DFT results

With HSE06, we obtain for a (001)-oriented surface of BaSe₃Si [C2/m, #12] (thickness t = 5.3 Å) a surface energy γ of 0.11 J/m2.

With OFR2, we obtain for orthorhombic chromium monoboride an average DOS within approximately ±0.2 eV of the Fermi level of 0.641 states/eV per atom and a mean Fermi velocity ⟨v_F⟩ of 3.446 10⁵ m/s.

Experiment gives undoped Y2O3 (Ia-3) a band gap of 5.8 eV. With HSE06, we obtain for Ru substituting for Y (site 1 of 2) in cubic Y2O3 [Ia-3] (1 in 16) (remark: doubtful) a computed largest eigenvalue gap in the neighborhood of the Fermi level of 2.477 eV.

With r2SCAN+D3(BJ)-ATM, we obtain for a sheet of Y2CBr2 [R-3m] (3 layers) an ionization potential of 5.86 eV.

Calculations on a neutral Al-on-Mo antisite (next to 4 Al, 2 Cu and 8 Mo) in Mo5CuAl2 [P-4m2] (32-atom cell) with N12 yield an average DOS within approximately ±0.4 eV of the Fermi level of 0.625 states/eV per atom.

Calculations on HgMgS₂ [Cm, #8] with PBEsol yield a ΔH_f of -0.81 eV/atom.

With HSE06, we obtain for Si₃Sr₂ [Cmcm, #63] an average DOS within approximately ±0.4 eV of the Fermi level of 0.373 states/eV per atom.

As measured, FeSO4 (Cmcm) has an ordered moment of 4.1 μB (CrVO4 type, for Fe). With LDA, we obtain for alpha-FeSO4 [Cmcm] a maximum spin magnetic moment on a single atom of 3.480 μB.